Simulation summary

According to r2SCAN meta-GGA, NiInRh2O6 (space group R3) has a largest site-resolved magnetic moment of 1.45 μ_B, a magnetization of 0.11 T, an absolute value of the spin polarization at EF of 100 % and a ferromagnetic stabilization energy relative to the lowest competing magnetic order of 35 meV per magnetic atom.
According to r2SCAN meta-GGA, Co3Si (space group P63/mmc) has a largest site-resolved magnetic moment of 1.43 μ_B, a magnetization of 1.09 T, an absolute value of the spin polarization at EF of 28 % and a ferromagnetic stabilization energy relative to the lowest competing magnetic order of 15 meV per magnetic atom.
At the r2SCAN+U level, PbNi2SnO6 (space group R3) shows a largest site-resolved magnetic moment of 1.68 μ_B, a magnetization of 0.00 T and a ferromagnetic stabilization energy relative to the lowest competing magnetic order of -30 meV per magnetic atom.
At the r2SCAN+U level, Cm2MoO6 (space group P2/c) shows a largest site-resolved magnetic moment of 6.46 μ_B, a magnetization of 0.00 T and a ferromagnetic stabilization energy relative to the lowest competing magnetic order of -12 meV per magnetic atom.
At the r2SCAN+U level, KAg23Ni7InF48 (space group P1) shows a largest site-resolved magnetic moment of 1.68 μ_B, a magnetization of 0.07 T, an absolute value of the spin polarization at EF of 100 % and a ferromagnetic stabilization energy relative to the lowest competing magnetic order of -56 meV per magnetic atom.
At the r2SCAN meta-GGA level, FeCo2As3 (space group Pnma) shows a largest site-resolved magnetic moment of 1.92 μ_B, a magnetization of 0.08 T, an absolute value of the spin polarization at EF of 42 % and a ferromagnetic stabilization energy relative to the lowest competing magnetic order of -53 meV per magnetic atom.
At the r2SCAN meta-GGA level, Mn3Pd6Bi (space group C2/m) shows a largest site-resolved magnetic moment of 4.19 μ_B, a magnetization of 0.00 T, an absolute value of the spin polarization at EF of 0.00 % and a ferromagnetic stabilization energy relative to the lowest competing magnetic order of -133 meV per magnetic atom.
At the r2SCAN meta-GGA level, KV2O5 (space group P21/c) (remark: the magnetic order is undecided) shows a largest site-resolved magnetic moment of 0.64 μ_B, a magnetization of 0.09 T and a ferromagnetic stabilization energy relative to the lowest competing magnetic order of 0.0 meV per magnetic atom.
At the r2SCAN+rVV10 level, MnW17S36 (space group Amm2) (remark: the magnetic order is undecided) shows a largest site-resolved magnetic moment of 1.75 μ_B and a magnetization of 0.01 T.
At the r2SCAN+rVV10 level, Li2PaI6 (space group Pnma) (remark: the magnetic order is undecided) shows a largest site-resolved magnetic moment of 1.03 μ_B, a magnetization of 0.04 T and a ferromagnetic stabilization energy relative to the lowest competing magnetic order of 0.0 meV per magnetic atom.
At the r2SCAN+U level, Ni2V2O7 (space group P21/c) (remark: the magnetic order is undecided) shows a largest site-resolved magnetic moment of 1.69 μ_B, a magnetization of 0.00 T and a ferromagnetic stabilization energy relative to the lowest competing magnetic order of -3 meV per magnetic atom.
According to r2SCAN meta-GGA, Gd4Bi2O9 (space group I4/m) (remark: the magnetic order is undecided) has a largest site-resolved magnetic moment of 6.87 μ_B, a magnetization of 0.00 T and a ferromagnetic stabilization energy relative to the lowest competing magnetic order of -2 meV per magnetic atom.
At the r2SCAN meta-GGA level, V7O8 (space group I-42m) shows a largest site-resolved magnetic moment of 1.93 μ_B, a magnetization of 0.00 T, an absolute value of the spin polarization at EF of 0.00 % and a ferromagnetic stabilization energy relative to the lowest competing magnetic order of -323 meV per magnetic atom.
According to r2SCAN+U, Na2MoO3 (space group P-1) has a largest site-resolved magnetic moment of 1.11 μ_B, a magnetization of 0.00 T and a ferromagnetic stabilization energy relative to the lowest competing magnetic order of -16 meV per magnetic atom.
According to r2SCAN meta-GGA, Ba8Ta14WTcO48 (space group P312) (remark: the magnetic order is undecided) has a largest site-resolved magnetic moment of 1.74 μ_B, a magnetization of 0.03 T and a ferromagnetic stabilization energy relative to the lowest competing magnetic order of 0.0 meV per magnetic atom.
According to r2SCAN+U, Ti11IrO24 (space group Pmmm) has a largest site-resolved magnetic moment of 0.44 μ_B, a magnetization of 0.00 T and a ferromagnetic stabilization energy relative to the lowest competing magnetic order of -1 meV per magnetic atom.